Calculated properties

LAK on r2SCAN geometries run on amorphous InZnO_x (In/Zn = 1/1), O atom (bonded to 2 In and 2 Zn; 3.03 Å from the defect) at an O vacancy with one H 3.6 Å away (charge -1; as H on metal; the missing O was bonded to 1 In and 3 Zn; the metals nearest to the vacant site are In at 2.0 Å, Zn at 2.1 Å, In at 2.4 Å, In at 2.6 Å and Zn at 3.1 Å) (remark: such values missed their lab check; a learned potential made the glass; it may ionize in a larger cell; metals trap two of the electrons, and in HSE06 such forms are almost never as stable as charge +1) finished: ¹⁷O quadrupolar coupling constant C_Q = -2.30 MHz
harmonic transition-state theory on RPBE//rev-vdW-DF2 run on reaction Me-amd* → CH3NC(CH2)NCH3* + H* on Al/Cu-terminated θ-CuAl2(101), Me-amd: N,N'-dimethylacetamidinate finished: log10(kf/s⁻¹) at 200 °C = -3.8, log10(kf/s⁻¹) at 300 °C = -1.0, log10(kf/s⁻¹) at 400 °C = 1.0, log10 of the reverse rate coefficient in s⁻¹ per surface site at 300 °C, for unit coverages of the reacting species = 5.7
r²SCAN run on tantalum monocarbide in Fm-3m, No. 225, solute Hf atoms, Δμi ≤ 0 and vacancy E_f ≥ 0 as the only bounds on the rich limits, no limits from other compounds (remark: this method missed its lab check) finished: equilibrium activation energy Q for diffusion via Ta vacancies in the Ta-rich limit, measured from its lowest-energy site = 8.20 eV, equilibrium activation energy Q for diffusion via Ta vacancies in the C-rich limit, measured from its lowest-energy site = 7.57 eV
HISS run on Ga substituting for Al near the a-Al2O3/a-In3GaZn2O8 interface, z = 0.6 Å into a-Al2O3 (z = 0 at interface 2), bonding neighbors: 5 O (remark: one site in one model; shallow levels aren't counted) finished: equilibrium charge state over the entire bandgap of amorphous In3GaZn2O8 = 0.00 e
GGA-PBEsol run on 5-atom Sn nanocluster on a single-layer 1T-PtSe2 nanosheet, most stable cluster geometry obtained, surface reaction not included (remark: the same calculation in r2SCAN+rVV10 missed its lab check; the program warned about an electronic state) finished: Eb/n relative to isolated gas-phase atoms (positive = bound) = 2.95 eV
rev-vdW-DF2 run on Si(100)-(2×1), with one OH and one H on each dimer, and every OH on the same side of the row, band of the Si-H stretch of SiH bonded to three Si (one mode per cell) at the reacting site after the step O-H* + O-HfCl3* → (O)2HfCl2* + HCl (earlier: HfCl4 binds at O-H and loses Cl as HCl), 1.2 nm² cell (remark: not checked against measurements; the product may have lower forms) finished: IR intensity per cell with the field normal to the surface = 11 km/mol
DD-r2SCAN run on 3C-silicon carbide, C-N pair (C(Si)–N(C)), ground-state structure at each charge state q (remark: not checked against measurements) finished: relaxation volume for q = +1, EF at the VBM = -8.9 Å3, relaxation volume in charge state +1 with the Fermi level at the conduction band minimum = -9.2 Å3, dE_f/dε_∥ ((001) biaxial strain, tension positive, charge state +1, EF = E_VBM) = 175 meV/%, strain derivative of the defect formation energy for uniaxial stress along [110] (tensile strain positive), charge state +1, EF at the VBM, minimum over defect orientations = 17 meV/%, strain coefficient of the formation energy (tension positive) for uniaxial loading along [110] with free lateral relaxation, most positive over orientations, charge +1, Fermi level at EV = 169 meV/%
rev-vdW-DF2 run on uncovered (110) surface of TiO2 with the rutile structure, ordered monolayer of the carboxylic acid C7H5F9O2 (R-COOH → RCOO* + H*, R = 1H,1H,2H,2H-perfluorohexyl, H* on a surface anion), 3.49 molecules/nm², 2 per cell (remark: this kind of calculation missed its lab check; sensitive to the slab's thickness; such tilts were far too large; protons moved, so the layer isn't quite the equation's product) finished: average inclination of the tails to the substrate normal = 25.5 °